Crystal  Space group  System  Theory  Remark  Result
nickel monoaluminide  Pm-3m, #221  shear displacement by [001] across the (110) plane, ε∥ = −2% (biaxial, in-plane, tension positive)  RPBE on r²SCAN geometries  not checked against measurements  unstable stacking fault energy γ_usf with in-plane relaxation also allowed 663 mJ/m²
indium phosphide  P63mc, #186  1/3[-1-123](11-22) slip, d = 1.33 Å between the atomic planes on either side of the cut  r2SCAN  not checked against measurements  γus (normal relaxation only) 1602 mJ/m²; position of the unstable stacking fault as a fraction of the slip vector (normal relaxation only) 0.75; maximum restoring stress, relaxation along the plane normal only 13.94 GPa
zinc sulfide  P63mc, #186  1/3[1-100](0001) slip, glide set  HSE06 on r²SCAN geometries  not checked against measurements  γus (normal relaxation only) 772 mJ/m²; γ-surface energy at the full slip vector, atoms relaxed only perpendicular to the slip plane -6.7 mJ/m²
vanadium  Im-3m, #229  1/2[1-11](110) slip  RPBE on r²SCAN geometries  not checked against measurements  γus (normal relaxation only) 669 mJ/m²
titanium  P63/mmc, #194  1/3[-12-10](10-10) slip, 2% in-plane biaxial tension (strain)  LDA on r²SCAN geometries  not checked against measurements  γus (normal relaxation only) 338 mJ/m²
cadmium sulfide  P63mc, #186  shear displacement by [0001] across the (10-10) plane, d = 2.40 Å between the atomic planes on either side of the cut  PBEsol on r²SCAN geometries  not checked against measurements; a relaxation didn't converge; the crystal came apart on this path, so it's no barrier to slip  γus (normal relaxation only) 1155 mJ/m²
Mo  Im-3m  slip by 1/2[1-11] on (110), under 2% tensile biaxial strain in the plane  RPBE on r²SCAN geometries  not checked against measurements  γus (normal relaxation only) 1388 mJ/m²
BN  F-43m  slip by 1/2[1-10] on (111), in the shuffle set, under 2% compressive biaxial strain in the plane  r2SCAN  not checked against measurements  γus (normal relaxation only) 7531 mJ/m²; position of the unstable stacking fault as a fraction of the slip vector (normal relaxation only) 0.5; maximum restoring stress, relaxation along the plane normal only 97.92 GPa
gallium arsenide  F-43m, #216  1/6[11-2](111) slip, glide set, on the plane adjacent to a pre-existing intrinsic stacking fault, as in twinning  r2SCAN  not checked against measurements  unstable stacking energy measured from the perfect lattice, with relaxation only perpendicular to the slip plane 1360 mJ/m²; position of the unstable stacking fault as a fraction of the slip vector (normal relaxation only) 0.5; maximum restoring stress, relaxation along the plane normal only 18.64 GPa; total fault energy after complete slip with respect to the perfect lattice (normal relaxation only) 49.4 mJ/m²
aluminum arsenide  F-43m, #216  1/6[11-2](111) slip, glide set  PBEsol on r²SCAN geometries  not checked against measurements  γus (normal relaxation only) 1297 mJ/m²; γ-surface energy at the full slip vector, atoms relaxed only perpendicular to the slip plane 18.0 mJ/m²
gallium nitride  P63mc, #186  1/3[-1-123](11-22) slip, d = 1.02 Å between the atomic planes on either side of the cut  r2SCAN  not checked against measurements  γus (normal relaxation only) 3331 mJ/m²; position of the unstable stacking fault as a fraction of the slip vector (normal relaxation only) 0.75; maximum restoring stress, relaxation along the plane normal only 37.98 GPa
platinum dialuminide  Fm-3m, #225  1/2[110](001) slip, d = 1.48 Å between the atomic planes on either side of the cut  RPBE on r²SCAN geometries  not checked against measurements  γus (normal relaxation only) 1796 mJ/m²
Ge  Fd-3m  slip by 1/2[1-10] on (111), in the shuffle set, under 2% compressive biaxial strain in the plane  PBEsol on r²SCAN geometries  not checked against measurements  unstable stacking fault energy γ_usf with in-plane relaxation also allowed 1014 mJ/m²
NiSi2  Fm-3m  slip by 1/2[1-10] on (111), between atomic planes 1.55 Å apart, under 3% compressive strain along the plane's normal, counting the work against that constant stress  PBEsol on r²SCAN geometries  not checked against measurements  unstable stacking fault energy γ_usf with in-plane relaxation also allowed 1214 mJ/m²
CoSi2  Fm-3m  slip by [100] on (001), between atomic planes 1.30 Å apart, under 2% tensile biaxial strain in the plane  RPBE on r²SCAN geometries  not checked against measurements  unstable stacking fault energy γ_usf with in-plane relaxation also allowed 1547 mJ/m²
silicon carbide  P63mc, #186  1/3[2-1-10](0001) slip, 4H stacking, shuffle set, stretched 3% along the slip-plane normal, including the work done against that constant stress  PBEsol on r²SCAN geometries  not checked against measurements  unstable stacking fault energy γ_usf with in-plane relaxation also allowed 3489 mJ/m²
TiSi2  P6222  slip by 1/3[11-20] on (0001), between atomic planes 2.19 Å apart  PBEsol on r²SCAN geometries  not checked against measurements  γus (normal relaxation only) 1478 mJ/m²
silicon  Fd-3m, #227  1/6[11-2](111) slip, glide set, free-hole concentration of 2×10²⁰ cm⁻³  r2SCAN  not checked against measurements  γus (normal relaxation only) 1853 mJ/m²; position of the unstable stacking fault as a fraction of the slip vector (normal relaxation only) 0.5; maximum restoring stress, relaxation along the plane normal only 27.32 GPa; γ-surface energy at the full slip vector, atoms relaxed only perpendicular to the slip plane 50.5 mJ/m²
SnO2  P42/mnm  slip by [001] on (110), between atomic planes 0.75 Å apart  PBEsol on r²SCAN geometries  not checked against measurements  γus (normal relaxation only) 1997 mJ/m²
indium  I4/mmm, #139  1/2[11-1](011) slip  PBEsol on r²SCAN geometries  not checked against measurements  unstable stacking fault energy γ_usf with in-plane relaxation also allowed 93.1 mJ/m²
beryllium  P63/mmc, #194  1/3[2-1-10](0001) slip  r2SCAN  not checked against measurements  γus (normal relaxation only) 1675 mJ/m²; position of the unstable stacking fault as a fraction of the slip vector (normal relaxation only) 0.5; maximum restoring stress, relaxation along the plane normal only 24.66 GPa
scandium trialuminide  Pm-3m, #221  1/2[1-10](111) slip, d = 2.36 Å between the atomic planes on either side of the cut  PBEsol on r²SCAN geometries  not checked against measurements  unstable stacking fault energy γ_usf with in-plane relaxation also allowed 675 mJ/m²
osmium  P63/mmc, #194  1/3[-12-10](10-10) slip, ε⊥ = +3% (tension positive), energies as enthalpies at the resulting constant normal stress  RPBE on r²SCAN geometries  not checked against measurements; the true top may lie between two points  unstable stacking fault energy γ_usf with in-plane relaxation also allowed 956 mJ/m²
molybdenum phosphide  P-6m2, #187  1/3[11-20](0001) slip  r2SCAN  not checked against measurements  unstable stacking fault energy γ_usf with in-plane relaxation also allowed 2279 mJ/m²; position of the unstable stacking fault as a fraction of the slip vector (normal and lateral relaxation) 0.4
hafnium carbide  Fm-3m, #225  1/2[110](001) slip  RPBE on r²SCAN geometries  not checked against measurements  γus (normal relaxation only) 2887 mJ/m²
Zr  P63/mmc  slip by 1/3[-1-123] on (11-22)  PBEsol on r²SCAN geometries  not checked against measurements  γus (normal relaxation only) 1020 mJ/m²
GaSb  F-43m  slip by 1/2[1-10] on (111), in the shuffle set, with 2×10²⁰ free electrons per cm³  LDA on r²SCAN geometries  not checked against measurements  unstable stacking fault energy γ_usf with in-plane relaxation also allowed 788 mJ/m²
gallium phosphide  F-43m, #216  1/6[11-2](111) slip, glide set  r2SCAN  not checked against measurements  γus (normal relaxation only) 1437 mJ/m²; position of the unstable stacking fault as a fraction of the slip vector (normal relaxation only) 0.5; maximum restoring stress, relaxation along the plane normal only 21.27 GPa; γ-surface energy at the full slip vector, atoms relaxed only perpendicular to the slip plane 46.4 mJ/m²
calcium fluoride  Fm-3m, #225  1/2[1-10](111) slip, short-spacing cut, adjacent atomic layers separated by 0.79 Å  r2SCAN  not checked against measurements; the crystal is soft or unstable, so it depends on the cell's height  γus (normal relaxation only) 2424 mJ/m²; position of the unstable stacking fault as a fraction of the slip vector (normal relaxation only) 0.5; maximum restoring stress, relaxation along the plane normal only 23.30 GPa